Computed values

## monocation [Fe(C2H7O7P2)(H2O)5]⁺ in water solution, octahedral, quintet, ligand bound by 1 phosphoryl O, protonated at alcohol O and phosphoryl O ×3; ligand, in any protonation state: 1-hydroxyethane-1,1-diphosphonate
B3LYP-D4/C-PCM with 12 explicit outer waters results
mean bond length from Fe to the ligand's phosphoryl O: 2.006 Å
mean bond length from Fe to water: 2.190 Å
number of hydrogen bonds donated to the outer waters: 9
number of hydrogen bonds accepted from the outer waters: 5